First-principles data

ωB97M-V/SMD//B3LYP-D4 with no outer waters gives aqueous [SnF(OH)4(H2O)]⁻ (octahedral, singlet) a q_IAO(Sn) of 1.97 e, an intrinsic atomic orbital (IAO) partial charge of the F ligand of -0.71 e, a ⟨q_IAO⟩ of the OH ligands of -0.60 e, a net IAO charge on the coordinated water molecule of 0.15 e and a maximum hydrogen IAO charge of 0.432 e. ωB97M-V/SMD//B3LYP-D4 with no outer waters gives aqueous [Sn(OH)2(H2O)4]²⁺ (octahedral, singlet) a q_IAO(Sn) of 2.05 e, a ⟨q_IAO⟩ of the OH ligands of -0.49 e, an average H2O ligand charge (IAO) of 0.23 e and a maximum hydrogen IAO charge of 0.460 e. ωB97M-V/SMD//B3LYP-D4 with no outer waters gives the aqueous [SnF4]²⁻ ion (sawhorse geometry, spin singlet) a q_IAO(Sn) of 1.09 e and a mean IAO charge of the coordinated fluorine atoms of -0.77 e.